Calculated properties

compound; symmetry; theory; result; observed
Ir2ScY; No. 225; r²SCAN; "plasma frequency 3.82 eV; rms Fermi velocity 5.33 ×10⁵ m/s; resistivity times mean free path 19.9 ×10⁻¹⁶ Ω m²"; -
C10H19NO6; No. 1; r2SCAN+rVV10; "elastic constant (C11) 22.0 GPa; elastic constant (C12) 12.3 GPa; elastic constant (C13) 13.1 GPa; elastic constant (C22) 37.9 GPa; elastic constant (C23) 12.2 GPa; elastic constant (C33) 54.9 GPa"; -
SmCrO4; I4122; r2SCAN+U; "field gradient Vzz (Cr) 10.0 ×10²¹ V/m²; field gradient's asymmetry (Cr) 0.01; quadrupole coupling size (Cr) 36.3 MHz; highest NQR line (Cr) 18.1 MHz; field gradient Vzz (O) -4.38 ×10²¹ V/m²; field gradient's asymmetry (O) 0.93"; -
NiPdPt2; No. 166; r²SCAN; "permittivity at 633 nm (ε1) -15; permittivity at 633 nm (ε2) 22"; -
C16H11BrN2O3; No. 2; r2SCAN+rVV10; "mean Bader charge (C) 0.14 e; mean Bader charge (H) 0.07 e; mean Bader charge (O) -0.71 e; mean Bader charge (N) -0.47 e; mean Bader charge (Br) -0.06 e"; -
Cs2AlBS4; Fddd; r2SCAN+rVV10; distance to the next valence band 0.00 eV; -
Bi2LaMg; No. 129; r2SCAN+rVV10; "quadrupole coupling size (Mg) 0.636 MHz; highest NQR line (Mg) 0.191 MHz"; -
C3Hf4In3Zr2; No. 15; r²SCAN; states at Fermi level with spin-orbit coupling 0.24 per eV per atom; -
BaCaGdO6Sb; No. 15; r²SCAN; "energy above hull 52 meV/atom; cohesive energy 5.63 eV/atom; density 6.34 g/cm³; formation energy with spin-orbit coupling -2.849 eV/atom"; -
LaY5Se6; C2/m; r²SCAN; "shear modulus 34.6 GPa; Young's modulus 91.0 GPa; Poisson ratio 0.32; density 5.94 g/cm³; hydrostatic bulk modulus 82.1 GPa; universal anisotropy index 4.3"; -
Cu3GeS3Se; No. 8; r²SCAN; "nearest neighbours (Cu–S) 2.26 Å; nearest neighbours (Ge–S) 2.27 Å; nearest neighbours (Ge–Se) 2.38 Å"; -
CoScZr; No. 36; r²SCAN; "plasma frequency 2.33 eV; rms Fermi velocity 2.08 ×10⁵ m/s; resistivity times mean free path 20.2 ×10⁻¹⁶ Ω m²; lowest plasma frequency 2.11 eV; highest plasma frequency 2.52 eV; resistivity times mean free path along best axis 16.2 ×10⁻¹⁶ Ω m²"; -
Au2Pd2Zr; No. 12; r²SCAN; "states at the Fermi level per eV per atom of its element (Zr 4d) 0.86; states at the Fermi level per eV per atom of its element (Pd 4d) 0.18; states at the Fermi level per eV per atom of its element (Au 5d) 0.071"; -
Cs2CuVSe4; Fddd; r2SCAN+rVV10; "field gradient Vzz (Se) -7.21 ×10²¹ V/m²; field gradient's asymmetry (Se) 0.77"; -
LiClO4·3H2O; No. 186; r2SCAN+rVV10 shifted to the HSE06 gap; "refractive index at 589 nm (across c) 1.56; refractive index at 589 nm (along c) 1.52"; refractive index = 1.483 (at 589 nm, in the basal plane), refractive index = 1.4384 (hexagonal, single crystal, at 589 nm, along c, 298 K)
Ca2Ga3GeRh4; No. 115; r²SCAN; "electrons per atom (filled shells, Ge 4s) 1.4; band centre from the Fermi level (filled shells, Ge 4s) -9.18 eV; electrons per atom (filled shells, Ge 4p) 2.8; band centre from the Fermi level (filled shells, Ge 4p) -3.60 eV"; -